Relaxed structures from a DFT study of Al(C2H5)3 adsorbed on Al-terminated RuAl(100) precovered with 1.9 chd per nm²

They can include metastable forms and reference structures, such as a clean host or a free molecule. Learned potentials proposed many of the starting structures, and made any amorphous part.

A slab (Al73C24H39Ru54), relaxed in rev-vdW-DF2 with the first 72 atoms held:
190
Lattice="12.6974 0 0 0 12.6974 0 0 0 30" pbc="T T F"
Al 0 0 6
Al 4.233 0 6
Al 8.465 0 6
Al 2.116 2.116 6
Al 6.349 2.116 6
Al 10.581 2.116 6
Al 0 4.233 6
Al 4.233 4.233 6
Al 8.465 4.233 6
Al 2.116 6.349 6
Al 6.349 6.349 6
Al 10.581 6.349 6
Al 0 8.465 6
Al 4.233 8.465 6
Al 8.465 8.465 6
Al 2.116 10.581 6
Al 6.349 10.581 6
Al 10.581 10.581 6
Ru 2.116 0 7.496
Ru 6.349 0 7.496
Ru 10.581 0 7.496
Ru 0 2.116 7.496
Ru 4.233 2.116 7.496
Ru 8.465 2.116 7.496
Ru 2.116 4.233 7.496
Ru 6.349 4.233 7.496
Ru 10.581 4.233 7.496
Ru 0 6.349 7.496
Ru 4.233 6.349 7.496
Ru 8.465 6.349 7.496
Ru 2.116 8.465 7.496
Ru 6.349 8.465 7.496
Ru 10.581 8.465 7.496
Ru 0 10.581 7.496
Ru 4.233 10.581 7.496
Ru 8.465 10.581 7.496
Al 0 0 8.993
Al 4.233 0 8.993
Al 8.465 0 8.993
Al 2.116 2.116 8.993
Al 6.349 2.116 8.993
Al 10.581 2.116 8.993
Al 0 4.233 8.993
Al 4.233 4.233 8.993
Al 8.465 4.233 8.993
Al 2.116 6.349 8.993
Al 6.349 6.349 8.993
Al 10.581 6.349 8.993
Al 0 8.465 8.993
Al 4.233 8.465 8.993
Al 8.465 8.465 8.993
Al 2.116 10.581 8.993
Al 6.349 10.581 8.993
Al 10.581 10.581 8.993
Ru 2.116 0 10.489
Ru 6.349 0 10.489
Ru 10.581 0 10.489
Ru 0 2.116 10.489
Ru 4.233 2.116 10.489
Ru 8.465 2.116 10.489
Ru 2.116 4.233 10.489
Ru 6.349 4.233 10.489
Ru 10.581 4.233 10.489
Ru 0 6.349 10.489
Ru 4.233 6.349 10.489
Ru 8.465 6.349 10.489
Ru 2.116 8.465 10.489
Ru 6.349 8.465 10.489
Ru 10.581 8.465 10.489
Ru 0 10.581 10.489
Ru 4.233 10.581 10.489
Ru 8.465 10.581 10.489
Al 12.69 4.208 11.949
Al 4.242 4.253 11.945
Al 6.343 10.589 11.938
Al 8.499 0.011 11.98
Al 12.673 0.007 11.992
Al 2.098 2.118 11.971
Al 6.367 2.129 11.969
Al 10.58 2.096 12.031
Al 8.465 4.236 11.971
Al 6.358 6.331 11.986
Al 10.57 6.346 11.961
Al 2.121 6.355 11.966
Al 0.003 8.477 11.972
Al 4.225 8.467 11.97
Al 8.466 8.453 11.962
Al 2.116 10.575 11.961
Al 10.588 10.596 11.969
Al 4.225 12.678 11.951
Ru 4.235 2.11 13.443
Ru 12.695 6.362 13.444
Ru 2.141 0.027 13.511
Ru 6.323 0.031 13.474
Ru 2.121 4.237 13.479
Ru 6.35 4.218 13.526
Ru 10.58 4.271 13.521
Ru 4.201 6.388 13.521
Ru 2.149 8.429 13.549
Ru 10.545 8.404 13.529
Ru 6.347 8.456 13.455
Ru 0.003 10.571 13.501
Ru 4.232 10.56 13.517
Ru 8.463 10.556 13.472
Ru 0.029 2.101 13.569
Ru 8.435 2.117 13.565
Ru 8.507 6.392 13.569
Ru 10.593 0.018 13.826
Al 4.228 4.247 14.698
Al 0.02 4.255 14.706
Al 10.567 10.464 14.734
Al 2.127 10.567 14.735
Al 6.345 10.585 14.696
Al 4.242 0.009 14.846
Al 8.453 4.264 14.757
Al 6.335 6.362 14.837
Al 0 8.441 14.837
Al 0.126 12.675 14.849
Al 8.354 12.667 14.768
Al 10.574 2.272 14.936
Al 6.253 2.112 15.024
Al 2.207 2.159 14.973
Al 2.042 6.317 14.975
Al 4.316 8.457 15.034
Al 8.361 8.486 15.013
Al 10.69 6.353 15.069
Al 10.676 0.208 16.518
H 3.785 4.092 16.678
H 0.435 4.431 16.712
H 6.755 10.409 16.684
H 0.69 12.131 16.86
C 5.753 1.732 17.019
C 4.776 8.097 17.034
C 4.79 0.589 17.07
C 2.823 2.131 17.058
H 11.409 3.034 17.052
H 9.122 3.927 17.13
C 1.456 6.368 17.07
C 11.218 6.754 17.064
C 5.721 6.942 17.09
C 12.179 7.906 17.069
C 7.717 8.453 17.088
H 8.163 12.375 17.142
C 3.429 0.817 17.183
C 10.591 2.301 17.157
C 7.085 7.142 17.197
C 0.845 7.683 17.176
H 5.332 5.935 17.28
H 1.507 8.546 17.311
H 11.809 8.918 17.279
H 5.161 12.279 17.291
H 7.733 6.273 17.36
H 9.22 11.019 17.394
C 12.422 12.236 17.41
H 2.772 12.654 17.351
H 6.697 1.392 17.481
H 8.427 2.352 17.548
C 3.743 3.29 17.471
C 0.54 5.22 17.512
H 10.271 7.09 17.523
H 3.816 7.787 17.48
C 6.801 9.62 17.49
H 1.848 2.177 17.565
H 2.434 6.336 17.574
H 8.673 8.476 17.636
H 12.152 11.172 17.577
C 9.157 12.111 17.575
C 9.317 2.983 17.675
H 5.832 3.776 17.811
H 4.724 10.137 17.833
C 5.176 2.889 17.86
C 5.367 9.239 17.88
H 10.986 1.701 18.002
H 11.178 4.786 18.036
C 11.838 5.661 17.959
H 3.285 3.849 18.307
H 1.022 4.645 18.323
H 7.261 10.186 18.317
H 0.364 1.256 18.629
H 9.39 3.259 18.742
C 0.068 0.203 18.755
H 5.152 2.576 18.922
H 5.384 8.924 18.941
H 11.937 6.066 18.986
C 9.09 12.368 19.088
H 9.089 0.744 19.333
H 0.9 12.391 19.268
H 11.908 0.192 19.444
H 8.184 11.935 19.546
H 9.953 11.917 19.602

A slab (Al73C24H39Ru54), relaxed in rev-vdW-DF2 with the first 72 atoms held:
190
Lattice="12.6974 0 0 0 12.6974 0 0 0 30" pbc="T T F"
Al 0 0 6
Al 4.233 0 6
Al 8.465 0 6
Al 2.116 2.116 6
Al 6.349 2.116 6
Al 10.581 2.116 6
Al 0 4.233 6
Al 4.233 4.233 6
Al 8.465 4.233 6
Al 2.116 6.349 6
Al 6.349 6.349 6
Al 10.581 6.349 6
Al 0 8.465 6
Al 4.233 8.465 6
Al 8.465 8.465 6
Al 2.116 10.581 6
Al 6.349 10.581 6
Al 10.581 10.581 6
Ru 2.116 0 7.496
Ru 6.349 0 7.496
Ru 10.581 0 7.496
Ru 0 2.116 7.496
Ru 4.233 2.116 7.496
Ru 8.465 2.116 7.496
Ru 2.116 4.233 7.496
Ru 6.349 4.233 7.496
Ru 10.581 4.233 7.496
Ru 0 6.349 7.496
Ru 4.233 6.349 7.496
Ru 8.465 6.349 7.496
Ru 2.116 8.465 7.496
Ru 6.349 8.465 7.496
Ru 10.581 8.465 7.496
Ru 0 10.581 7.496
Ru 4.233 10.581 7.496
Ru 8.465 10.581 7.496
Al 0 0 8.993
Al 4.233 0 8.993
Al 8.465 0 8.993
Al 2.116 2.116 8.993
Al 6.349 2.116 8.993
Al 10.581 2.116 8.993
Al 0 4.233 8.993
Al 4.233 4.233 8.993
Al 8.465 4.233 8.993
Al 2.116 6.349 8.993
Al 6.349 6.349 8.993
Al 10.581 6.349 8.993
Al 0 8.465 8.993
Al 4.233 8.465 8.993
Al 8.465 8.465 8.993
Al 2.116 10.581 8.993
Al 6.349 10.581 8.993
Al 10.581 10.581 8.993
Ru 2.116 0 10.489
Ru 6.349 0 10.489
Ru 10.581 0 10.489
Ru 0 2.116 10.489
Ru 4.233 2.116 10.489
Ru 8.465 2.116 10.489
Ru 2.116 4.233 10.489
Ru 6.349 4.233 10.489
Ru 10.581 4.233 10.489
Ru 0 6.349 10.489
Ru 4.233 6.349 10.489
Ru 8.465 6.349 10.489
Ru 2.116 8.465 10.489
Ru 6.349 8.465 10.489
Ru 10.581 8.465 10.489
Ru 0 10.581 10.489
Ru 4.233 10.581 10.489
Ru 8.465 10.581 10.489
Al 4.229 8.468 11.938
Al 4.233 0.002 11.96
Al 12.695 0.018 11.981
Al 2.094 2.139 12.008
Al 6.335 2.117 11.959
Al 10.613 2.118 11.967
Al 0.025 4.217 12.009
Al 4.221 4.229 11.975
Al 8.459 4.244 11.963
Al 2.116 6.314 11.97
Al 6.362 6.345 11.964
Al 10.573 6.348 11.963
Al 8.481 8.46 11.982
Al 12.684 8.453 11.957
Al 2.135 10.599 11.951
Al 6.345 10.581 11.964
Al 10.562 10.582 11.95
Al 8.467 12.695 11.968
Ru 8.474 2.121 13.448
Ru 0.006 10.57 13.445
Ru 10.579 0.019 13.502
Ru 4.213 2.124 13.498
Ru 10.544 4.22 13.498
Ru 4.272 6.345 13.482
Ru 12.695 6.379 13.524
Ru 2.087 8.498 13.462
Ru 6.361 8.468 13.458
Ru 10.595 8.462 13.519
Ru 4.25 10.577 13.519
Ru 8.425 10.614 13.519
Ru 6.383 12.646 13.535
Ru 2.087 12.684 13.528
Ru 0.001 2.069 13.612
Ru 6.4 4.281 13.562
Ru 8.434 6.318 13.554
Ru 2.121 4.207 13.819
Al 6.354 2.107 14.694
Al 10.558 6.346 14.749
Al 2.145 6.459 14.72
Al 4.227 8.462 14.699
Al 10.565 10.592 14.691
Al 4.247 12.69 14.722
Al 4.347 4.247 14.795
Al 12.584 4.241 14.807
Al 8.459 8.483 14.835
Al 2.105 10.578 14.842
Al 10.552 2.111 14.863
Al 8.48 0.074 14.984
Al 2.131 1.967 14.965
Al 8.464 4.15 15.039
Al 6.352 6.464 15.022
Al 12.692 8.538 15.001
Al 6.349 10.495 15.036
Al 12.657 12.568 15.004
Al 2.076 4.045 16.535
H 6.536 1.501 16.636
H 4.445 8.009 16.701
H 10.743 10.969 16.68
H 12.134 4.856 16.938
C 8.545 0.69 17.046
C 0.339 8.926 17.017
C 6.705 10.056 17.042
H 3.984 0.592 17.108
H 1.583 1.133 17.06
C 9.923 2.786 17.11
C 8.735 3.668 17.056
H 4.651 4.564 17.089
C 6.427 7.102 17.086
C 7.882 9.145 17.097
C 1.504 9.839 17.098
C 0.031 11.871 17.08
C 9.812 1.411 17.159
C 2.278 1.978 17.185
H 3.605 5.94 17.234
C 7.723 7.775 17.185
C 1.334 11.206 17.185
H 10.724 0.827 17.308
H 10.909 3.223 17.272
H 8.611 7.153 17.344
H 2.506 9.43 17.267
H 8.88 9.562 17.27
C 7.319 1.524 17.445
H 0.62 7.941 17.433
H 2.218 11.823 17.376
H 8.981 4.637 17.532
C 0.396 4.731 17.491
C 3.654 4.866 17.494
C 5.239 7.985 17.505
H 6.985 11.032 17.476
C 11.54 10.977 17.478
H 4.428 2.223 17.604
H 6.445 6.147 17.637
H 8.594 12.435 17.599
H 0.035 0.101 17.676
C 3.634 1.467 17.691
H 6.648 3.568 17.735
H 0.682 5.789 17.664
C 7.585 2.993 17.836
H 10.977 8.899 17.764
C 11.884 9.524 17.846
H 4.661 10.05 17.833
C 5.577 9.435 17.886
H 1.782 2.492 18.034
H 6.778 1.026 18.269
H 4.696 7.513 18.341
H 10.99 11.438 18.318
H 3.59 1.136 18.743
H 12.47 3.006 18.716
C 0.073 4.059 18.837
H 7.845 3.008 18.912
H 5.89 9.435 18.948
H 12.174 9.512 18.915
C 3.717 4.731 19.024
H 3.711 3.682 19.358
H 11.946 4.566 19.368
H 4.627 5.197 19.443
H 0.943 4.066 19.511
H 2.855 5.228 19.494

A slab (Al73C24H39Ru54), relaxed in rev-vdW-DF2 with the first 72 atoms held:
190
Lattice="12.6974 0 0 0 12.6974 0 0 0 30" pbc="T T F"
Al 0 0 6
Al 4.233 0 6
Al 8.465 0 6
Al 2.116 2.116 6
Al 6.349 2.116 6
Al 10.581 2.116 6
Al 0 4.233 6
Al 4.233 4.233 6
Al 8.465 4.233 6
Al 2.116 6.349 6
Al 6.349 6.349 6
Al 10.581 6.349 6
Al 0 8.465 6
Al 4.233 8.465 6
Al 8.465 8.465 6
Al 2.116 10.581 6
Al 6.349 10.581 6
Al 10.581 10.581 6
Ru 2.116 0 7.496
Ru 6.349 0 7.496
Ru 10.581 0 7.496
Ru 0 2.116 7.496
Ru 4.233 2.116 7.496
Ru 8.465 2.116 7.496
Ru 2.116 4.233 7.496
Ru 6.349 4.233 7.496
Ru 10.581 4.233 7.496
Ru 0 6.349 7.496
Ru 4.233 6.349 7.496
Ru 8.465 6.349 7.496
Ru 2.116 8.465 7.496
Ru 6.349 8.465 7.496
Ru 10.581 8.465 7.496
Ru 0 10.581 7.496
Ru 4.233 10.581 7.496
Ru 8.465 10.581 7.496
Al 0 0 8.993
Al 4.233 0 8.993
Al 8.465 0 8.993
Al 2.116 2.116 8.993
Al 6.349 2.116 8.993
Al 10.581 2.116 8.993
Al 0 4.233 8.993
Al 4.233 4.233 8.993
Al 8.465 4.233 8.993
Al 2.116 6.349 8.993
Al 6.349 6.349 8.993
Al 10.581 6.349 8.993
Al 0 8.465 8.993
Al 4.233 8.465 8.993
Al 8.465 8.465 8.993
Al 2.116 10.581 8.993
Al 6.349 10.581 8.993
Al 10.581 10.581 8.993
Ru 2.116 0 10.489
Ru 6.349 0 10.489
Ru 10.581 0 10.489
Ru 0 2.116 10.489
Ru 4.233 2.116 10.489
Ru 8.465 2.116 10.489
Ru 2.116 4.233 10.489
Ru 6.349 4.233 10.489
Ru 10.581 4.233 10.489
Ru 0 6.349 10.489
Ru 4.233 6.349 10.489
Ru 8.465 6.349 10.489
Ru 2.116 8.465 10.489
Ru 6.349 8.465 10.489
Ru 10.581 8.465 10.489
Ru 0 10.581 10.489
Ru 4.233 10.581 10.489
Ru 8.465 10.581 10.489
Al 12.69 4.208 11.949
Al 4.242 4.253 11.945
Al 6.343 10.589 11.938
Al 8.498 0.011 11.98
Al 12.672 0.007 11.992
Al 2.098 2.118 11.971
Al 6.367 2.129 11.969
Al 10.58 2.096 12.031
Al 8.465 4.236 11.971
Al 6.358 6.331 11.986
Al 10.57 6.346 11.961
Al 2.121 6.355 11.966
Al 0.003 8.477 11.972
Al 4.225 8.467 11.97
Al 8.465 8.453 11.962
Al 2.116 10.576 11.961
Al 10.588 10.596 11.969
Al 4.225 12.678 11.951
Ru 4.234 2.11 13.444
Ru 12.695 6.362 13.444
Ru 2.14 0.027 13.511
Ru 6.322 0.031 13.474
Ru 2.121 4.237 13.479
Ru 6.349 4.218 13.525
Ru 10.58 4.272 13.521
Ru 4.201 6.388 13.521
Ru 2.149 8.429 13.548
Ru 10.545 8.404 13.529
Ru 6.347 8.456 13.455
Ru 0.003 10.571 13.501
Ru 4.231 10.56 13.516
Ru 8.463 10.556 13.473
Ru 0.028 2.102 13.569
Ru 8.434 2.117 13.565
Ru 8.507 6.392 13.569
Ru 10.593 0.018 13.826
Al 4.228 4.247 14.698
Al 0.019 4.255 14.706
Al 10.567 10.464 14.734
Al 2.127 10.567 14.735
Al 6.345 10.585 14.696
Al 4.242 0.009 14.846
Al 8.453 4.264 14.756
Al 6.335 6.361 14.837
Al 0 8.442 14.837
Al 0.125 12.675 14.848
Al 8.353 12.667 14.769
Al 10.574 2.273 14.936
Al 6.252 2.112 15.024
Al 2.207 2.158 14.973
Al 2.043 6.318 14.974
Al 4.316 8.458 15.033
Al 8.361 8.485 15.014
Al 10.691 6.353 15.069
Al 10.671 0.21 16.516
H 3.783 4.09 16.677
H 0.435 4.432 16.713
H 6.754 10.407 16.684
H 0.681 12.132 16.864
C 5.752 1.732 17.019
C 4.775 8.097 17.034
C 4.791 0.589 17.07
C 2.822 2.129 17.058
H 11.419 3.028 17.062
H 9.146 3.956 17.122
C 1.457 6.369 17.07
C 11.22 6.755 17.065
C 5.718 6.941 17.09
C 12.18 7.907 17.069
C 7.715 8.451 17.088
H 8.153 12.369 17.127
C 3.429 0.815 17.183
C 10.589 2.306 17.155
C 7.083 7.141 17.197
C 0.846 7.684 17.176
H 5.329 5.934 17.279
H 1.509 8.547 17.311
H 11.811 8.919 17.279
H 5.162 12.278 17.291
H 7.731 6.271 17.36
H 9.219 11.026 17.406
C 12.414 12.239 17.414
H 2.772 12.652 17.351
H 6.697 1.394 17.481
H 8.422 2.388 17.52
C 3.74 3.289 17.47
C 0.541 5.221 17.512
H 10.272 7.091 17.524
H 3.814 7.788 17.48
C 6.8 9.618 17.491
H 1.847 2.173 17.566
H 2.436 6.337 17.573
H 8.671 8.473 17.637
H 12.143 11.176 17.585
C 9.146 12.119 17.57
C 9.32 3.004 17.663
H 5.829 3.776 17.812
H 4.723 10.136 17.834
C 5.173 2.888 17.86
C 5.365 9.239 17.88
H 10.965 1.698 18.003
H 11.181 4.788 18.04
C 11.84 5.663 17.961
H 3.283 3.847 18.306
H 1.024 4.646 18.323
H 7.26 10.184 18.317
H 0.352 1.264 18.627
H 9.384 3.272 18.732
C 0.059 0.211 18.757
H 5.15 2.575 18.922
H 5.382 8.923 18.942
H 11.941 6.07 18.987
C 9.063 12.399 19.079
H 9.046 0.779 19.306
H 0.893 12.403 19.271
H 11.899 0.2 19.446
H 8.158 11.962 19.536
H 9.927 11.968 19.608

A slab (Al73C24H39Ru54), relaxed in rev-vdW-DF2 with the first 72 atoms held:
190
Lattice="12.6974 0 0 0 12.6974 0 0 0 30" pbc="T T F"
Al 0 0 6
Al 4.233 0 6
Al 8.465 0 6
Al 2.116 2.116 6
Al 6.349 2.116 6
Al 10.581 2.116 6
Al 0 4.233 6
Al 4.233 4.233 6
Al 8.465 4.233 6
Al 2.116 6.349 6
Al 6.349 6.349 6
Al 10.581 6.349 6
Al 0 8.465 6
Al 4.233 8.465 6
Al 8.465 8.465 6
Al 2.116 10.581 6
Al 6.349 10.581 6
Al 10.581 10.581 6
Ru 2.116 0 7.496
Ru 6.349 0 7.496
Ru 10.581 0 7.496
Ru 0 2.116 7.496
Ru 4.233 2.116 7.496
Ru 8.465 2.116 7.496
Ru 2.116 4.233 7.496
Ru 6.349 4.233 7.496
Ru 10.581 4.233 7.496
Ru 0 6.349 7.496
Ru 4.233 6.349 7.496
Ru 8.465 6.349 7.496
Ru 2.116 8.465 7.496
Ru 6.349 8.465 7.496
Ru 10.581 8.465 7.496
Ru 0 10.581 7.496
Ru 4.233 10.581 7.496
Ru 8.465 10.581 7.496
Al 0 0 8.993
Al 4.233 0 8.993
Al 8.465 0 8.993
Al 2.116 2.116 8.993
Al 6.349 2.116 8.993
Al 10.581 2.116 8.993
Al 0 4.233 8.993
Al 4.233 4.233 8.993
Al 8.465 4.233 8.993
Al 2.116 6.349 8.993
Al 6.349 6.349 8.993
Al 10.581 6.349 8.993
Al 0 8.465 8.993
Al 4.233 8.465 8.993
Al 8.465 8.465 8.993
Al 2.116 10.581 8.993
Al 6.349 10.581 8.993
Al 10.581 10.581 8.993
Ru 2.116 0 10.489
Ru 6.349 0 10.489
Ru 10.581 0 10.489
Ru 0 2.116 10.489
Ru 4.233 2.116 10.489
Ru 8.465 2.116 10.489
Ru 2.116 4.233 10.489
Ru 6.349 4.233 10.489
Ru 10.581 4.233 10.489
Ru 0 6.349 10.489
Ru 4.233 6.349 10.489
Ru 8.465 6.349 10.489
Ru 2.116 8.465 10.489
Ru 6.349 8.465 10.489
Ru 10.581 8.465 10.489
Ru 0 10.581 10.489
Ru 4.233 10.581 10.489
Ru 8.465 10.581 10.489
Al -0.001 0.014 11.943
Al 10.598 2.116 11.945
Al 6.36 6.347 11.94
Al 2.123 2.133 12.001
Al 6.33 2.099 11.957
Al 0.019 4.238 11.992
Al 4.202 4.229 11.973
Al 8.473 4.251 11.959
Al 2.105 6.333 11.974
Al 10.578 6.363 11.966
Al 12.692 8.447 11.976
Al 4.233 8.476 11.961
Al 8.473 8.474 11.999
Al 2.125 10.58 11.958
Al 6.349 10.592 11.989
Al 10.566 10.566 11.966
Al 4.243 12.687 11.967
Al 8.454 12.681 11.965
Ru 8.455 2.12 13.444
Ru 12.693 10.563 13.444
Ru 0.022 2.133 13.516
Ru 4.233 2.113 13.525
Ru 6.384 4.212 13.469
Ru 10.541 4.236 13.518
Ru 8.463 6.34 13.545
Ru 4.233 6.375 13.471
Ru 12.691 6.352 13.52
Ru 2.149 8.52 13.526
Ru 6.352 8.475 13.458
Ru 2.117 12.648 13.515
Ru 6.386 12.692 13.527
Ru 10.543 12.665 13.484
Ru 10.543 8.503 13.552
Ru 4.192 10.534 13.56
Ru 8.499 10.607 13.577
Ru 2.102 4.213 13.848
Al 10.576 2.092 14.693
Al 4.348 4.261 14.746
Al 6.348 6.349 14.708
Al 2.134 6.468 14.75
Al 4.261 12.665 14.729
Al 12.664 12.679 14.681
Al 6.368 2.112 14.846
Al 10.566 6.38 14.758
Al 0.001 8.484 14.842
Al 6.358 10.564 14.849
Al 2.135 1.945 14.928
Al 12.56 4.24 14.874
Al 8.489 0.089 14.993
Al 8.442 4.158 15.012
Al 4.33 8.446 15.01
Al 8.379 8.484 15.027
Al 10.655 10.603 14.994
Al 2.003 10.57 15.066
Al 1.962 3.994 16.513
H 10.424 1.737 16.685
H 5.916 6.507 16.674
H 12.29 12.483 16.716
H 11.787 4.547 16.815
H 1.381 1.048 16.917
C 8.044 3.676 17.004
C 7.917 8.823 17.035
C 8.473 0.744 17.081
C 2.084 1.875 17.117
C 6.915 2.701 17.068
C 4.976 8.477 17.075
C 0.494 9.002 17.057
C 6.977 9.977 17.099
C 1.472 10.143 17.056
C 11.24 10.564 17.09
H 3.739 0.44 17.151
C 7.152 1.342 17.196
C 11.831 9.245 17.186
C 5.613 9.784 17.191
H 5.905 3.069 17.278
C 0.094 4.554 17.298
H 0.845 7.988 17.276
H 11.158 8.39 17.321
H 7.367 10.981 17.291
H 6.3 0.676 17.369
H 7.703 4.632 17.442
H 0.272 5.638 17.436
H 4.966 10.653 17.357
C 9.62 1.686 17.475
H 4.261 4.85 17.483
C 5.883 7.304 17.475
H 8.878 9.124 17.485
H 2.415 9.788 17.508
C 12.176 11.7 17.521
H 4.026 8.464 17.626
H 10.261 10.614 17.588
H 8.531 12.49 17.631
C 3.377 1.316 17.725
H 4.191 2.053 17.727
H 2.662 6.85 17.682
H 10.073 3.781 17.806
H 7.959 6.769 17.797
H 1.537 2.39 17.927
C 9.199 3.116 17.854
C 3.234 4.741 17.887
C 7.323 7.669 17.862
C 0.872 11.236 17.963
H 1.546 12.1 18.047
H 10.184 1.245 18.315
H 5.422 6.741 18.303
H 11.707 12.282 18.333
C 2.785 6.087 18.471
H 12.257 2.836 18.562
C 12.582 3.883 18.669
H 3.331 4 18.703
H 3.238 0.969 18.764
H 8.88 3.093 18.915
H 7.311 7.968 18.929
H 1.817 6.004 18.988
H 0.768 10.824 18.987
H 3.501 6.501 19.201
H 0.807 3.883 19.272
H 11.812 4.401 19.265

A slab (Al73C24H39Ru54), relaxed in rev-vdW-DF2 with the first 72 atoms held:
190
Lattice="12.6974 0 0 0 12.6974 0 0 0 30" pbc="T T F"
Al 0 0 6
Al 4.233 0 6
Al 8.465 0 6
Al 2.116 2.116 6
Al 6.349 2.116 6
Al 10.581 2.116 6
Al 0 4.233 6
Al 4.233 4.233 6
Al 8.465 4.233 6
Al 2.116 6.349 6
Al 6.349 6.349 6
Al 10.581 6.349 6
Al 0 8.465 6
Al 4.233 8.465 6
Al 8.465 8.465 6
Al 2.116 10.581 6
Al 6.349 10.581 6
Al 10.581 10.581 6
Ru 2.116 0 7.496
Ru 6.349 0 7.496
Ru 10.581 0 7.496
Ru 0 2.116 7.496
Ru 4.233 2.116 7.496
Ru 8.465 2.116 7.496
Ru 2.116 4.233 7.496
Ru 6.349 4.233 7.496
Ru 10.581 4.233 7.496
Ru 0 6.349 7.496
Ru 4.233 6.349 7.496
Ru 8.465 6.349 7.496
Ru 2.116 8.465 7.496
Ru 6.349 8.465 7.496
Ru 10.581 8.465 7.496
Ru 0 10.581 7.496
Ru 4.233 10.581 7.496
Ru 8.465 10.581 7.496
Al 0 0 8.993
Al 4.233 0 8.993
Al 8.465 0 8.993
Al 2.116 2.116 8.993
Al 6.349 2.116 8.993
Al 10.581 2.116 8.993
Al 0 4.233 8.993
Al 4.233 4.233 8.993
Al 8.465 4.233 8.993
Al 2.116 6.349 8.993
Al 6.349 6.349 8.993
Al 10.581 6.349 8.993
Al 0 8.465 8.993
Al 4.233 8.465 8.993
Al 8.465 8.465 8.993
Al 2.116 10.581 8.993
Al 6.349 10.581 8.993
Al 10.581 10.581 8.993
Ru 2.116 0 10.489
Ru 6.349 0 10.489
Ru 10.581 0 10.489
Ru 0 2.116 10.489
Ru 4.233 2.116 10.489
Ru 8.465 2.116 10.489
Ru 2.116 4.233 10.489
Ru 6.349 4.233 10.489
Ru 10.581 4.233 10.489
Ru 0 6.349 10.489
Ru 4.233 6.349 10.489
Ru 8.465 6.349 10.489
Ru 2.116 8.465 10.489
Ru 6.349 8.465 10.489
Ru 10.581 8.465 10.489
Ru 0 10.581 10.489
Ru 4.233 10.581 10.489
Ru 8.465 10.581 10.489
Al 4.224 8.468 11.946
Al 12.696 0.013 11.975
Al 2.101 2.114 11.963
Al 6.343 2.115 11.963
Al 10.6 2.119 11.963
Al 4.246 4.23 11.957
Al 8.455 4.244 11.976
Al 12.694 4.23 11.976
Al 2.114 6.343 11.956
Al 6.36 6.34 11.972
Al 10.575 6.35 11.97
Al 8.484 8.461 11.988
Al 12.687 8.457 11.968
Al 2.136 10.586 11.961
Al 6.346 10.582 11.969
Al 10.561 10.581 11.957
Al 4.238 12.695 11.963
Al 8.466 12.696 11.976
Ru 10.586 0.024 13.514
Ru 4.227 2.119 13.5
Ru 8.474 2.122 13.458
Ru 2.12 4.229 13.522
Ru 10.553 4.222 13.504
Ru 4.261 6.341 13.501
Ru 2.087 8.473 13.491
Ru 6.359 8.462 13.46
Ru 10.597 8.461 13.537
Ru 0.009 10.584 13.453
Ru 4.254 10.582 13.53
Ru 8.422 10.616 13.53
Ru 2.095 12.685 13.524
Ru 12.684 2.076 13.586
Ru 6.379 4.275 13.579
Ru 8.437 6.317 13.562
Ru 0.004 6.389 13.556
Ru 6.381 12.644 13.557
Al 6.368 2.109 14.714
Al 12.673 4.238 14.744
Al 4.227 8.464 14.706
Al 10.563 10.597 14.698
Al 2.115 2.097 14.78
Al 4.252 4.237 14.772
Al 10.561 6.338 14.767
Al 2.144 6.37 14.753
Al 8.455 8.48 14.844
Al 2.113 10.566 14.839
Al 4.239 12.693 14.752
Al 10.544 2.121 14.873
Al 8.487 0.078 14.999
Al 8.462 4.155 15.041
Al 6.348 6.444 15.02
Al 0.001 8.567 15.017
Al 12.68 12.595 15.002
Al 6.348 10.481 15.056
H 6.544 1.516 16.657
H 4.431 7.965 16.684
H 10.795 11.085 16.727
C 0.391 9.022 17.015
C 8.565 0.716 17.055
C 9.94 2.821 17.125
C 8.744 3.691 17.059
C 6.409 7.049 17.08
C 7.87 9.086 17.096
C 1.562 9.942 17.073
C 6.694 10.002 17.058
C 0.096 11.974 17.077
C 9.832 1.444 17.17
C 7.704 7.717 17.183
C 1.393 11.31 17.174
H 10.743 0.865 17.334
H 10.925 3.267 17.297
H 8.59 7.089 17.334
H 2.56 9.53 17.259
H 8.869 9.498 17.281
H 2.277 11.936 17.336
H 0.683 8.046 17.44
C 7.336 1.546 17.459
H 8.979 4.666 17.524
C 5.217 7.928 17.494
H 6.981 10.968 17.513
C 11.607 11.093 17.506
H 0.119 0.235 17.622
H 6.423 6.086 17.616
H 8.62 12.464 17.613
H 6.658 3.586 17.739
H 11.42 6.595 17.738
C 7.598 3.015 17.843
H 11.041 9.017 17.808
C 5.567 9.369 17.9
C 11.957 9.634 17.854
H 4.657 9.992 17.87
H 12.141 5.041 18.19
H 6.804 1.046 18.288
H 4.657 7.441 18.312
H 11.089 11.549 18.368
C 11.617 5.926 18.597
H 7.859 3.036 18.919
H 12.303 9.667 18.92
H 10.636 5.581 18.963
H 5.893 9.345 18.958
H 0.739 6.868 19.341
H 9.207 7.923 19.635
H 9.383 10.471 19.576
C 12.418 6.631 19.7
H 1.698 9.864 20.093
H 12.581 5.925 20.538
Al 11.614 8.276 20.468
C 9.646 8.484 20.48
C 9.096 9.921 20.488
H 7.995 9.951 20.541
C 1.561 9.505 21.128
H 2.009 8.499 21.176
H 9.481 10.5 21.342
H 9.281 7.952 21.381
C 0.076 9.484 21.53
H 12.361 10.509 21.506
H 2.166 10.16 21.776
H 12.683 9.174 22.59
